HoNiO3 (Pnma) by HSE06 hybrid DFT (remark: 4f levels left out) → computed gap of one spin 3.83 eV
InSc$_2$Y (Immm, No. 71) by r2SCAN meta-GGA → computed band gap 0.00 eV
ErCu2In (Fm-3m) by r2SCAN meta-GGA (remark: metallic, and in good metals electrons carry most of the heat) → bulk over shear modulus 2.13, longitudinal sound speed 4.07 km/s, transverse sound speed 2.19 km/s, mean sound speed 2.44 km/s, Debye temperature 280 K, minimum lattice thermal conductivity 0.70 W/(m K)
NpAgCs$_2$I$_6$ (P$\bar{3}$m1, No. 164) by r²SCAN+U → energy of formation -1.39 eV per atom
TiNbO4 (P21/c) by r²SCAN+U → gap slope with pressure -22.2 meV/GPa, computed gap slope with log volume 4.73 eV, computed least direct gap slope with log volume 3.63 eV, log moment slope with log volume 0.71, hydrostatic bulk modulus 213 GPa
Al$_4$PtPdSr$_2$ (Amm2, No. 38) by r2SCAN meta-GGA → mean Bader basin volume (Sr) 20.5 Å³, mean Bader basin volume (Pd) 34.5 Å³, mean Bader basin volume (Pt) 39.4 Å³, mean Bader basin volume (Al) 16.1 Å³
Sb$_5$Se$_8$ (F$\bar{4}$3m, No. 216) by r²SCAN+rVV10 → colour CIELAB (L*) 69, colour CIELAB (a*) -5, colour CIELAB (b*) -1, colour CIELAB (C*) 5
SrMg2Ir2B (P4/mmm) by r2SCAN meta-GGA → interband ε2 (0.5 eV) 15, interband ε2 (0.75 eV) 13, interband ε2 (1 eV) 14, interband ε2 (1.25 eV) 14, interband ε2 (1.5 eV) 9.0, interband ε2 (2 eV) 9.4
GaCdEr (P$\bar{6}$2m, No. 189) by r2SCAN meta-GGA → field gradient Vzz (Cd) -3.15 ×10²¹ V/m², field gradient's asymmetry (Cd) 0.76
Bi2ZnTiO6 (I4mm) by r²SCAN shifted to the HSE06 gap+SOC → refractive index at 589 nm (across c) 2.57, refractive index at 589 nm (along c) 2.37
Sn$_4$Au$_3$CuSr$_2$ (P$\bar{4}$m2, No. 115) by r2SCAN meta-GGA → wavelength (dip in reflectance) 570 nm, reflectance (dip in reflectance) 44 %
Eu$_2$K$_5$Si$_4$O$_{13}$F (P2$_1$/m, No. 11) by r²SCAN shifted to the HSE06 gap → refractive index at 589 nm (at 26° from c) 1.57, refractive index at 589 nm (at 24° from a) 1.61, refractive index at 589 nm (along b) 1.62